Calculations on ScAl3N4 (P-43m, No. 215) with MACE-MPA-0 (machine-learned potential) yield an energy of mixing from AlN and ScN in the F-43m structure of 84.49 meV/atom.